Q: What does r2SCAN meta-GGA give for In-for-Ge/Si substitution at the PtSi(110)/Si0.5Ge0.5(111) heterointerface (1.25×10¹⁴/cm²) (remark: an idealized interface; this method failed its lab check)?
A: The energy relative to the main interface site (in place of Ge, in the interior of Si0.5Ge0.5) is 1.16 eV, the energy relative to the main interface site (in place of Si, in the interior of Si0.5Ge0.5) is 1.13 eV, the energy relative to the main interface site (in place of Si, in the sixth atomic layer of Si0.5Ge0.5) is 1.08 eV, the energy relative to the main interface site (in place of Si, in the third atomic layer of Si0.5Ge0.5) is 0.86 eV, the energy relative to the main interface site (in place of Si, in the first atomic layer of Si0.5Ge0.5) is 0.70 eV and the energy relative to the main interface site (as an interstitial, in the interface) is -0.03 eV.

Q: What does HSE06 hybrid DFT give for O interstitial at the PtSi(001)/Si(001) interface (0.84×10¹⁴/cm²) (remark: another sort of site lies lower; an idealized interface; the same calculation in r2SCAN failed its lab check)?
A: The energy relative to the main interface site (as an interstitial, in the interior of Si) is 1.11 eV, the energy relative to the main interface site (as an interstitial, in the interface) is 0.00 eV and the energy relative to the main interface site (as an interstitial, in the interior of PtSi) is 2.87 eV.